Computed values

crystal & system & method & remark & Al 2p3/2 binding energy shift relative to the substrate peak [eV] \\
\hline
bare α-Al2O3(0001) & surface Al atom (bonded to 3 O, and to C of the adsorbate; 0.3 Å above the adsorbate-free surface's top heavy atom) beside intact adsorbed thiophene, coverage 0.73 per nm² & PBEsol ΔSCF on r²SCAN+rVV10 geometries & its lab check passed, but had no case like this & -0.07 \\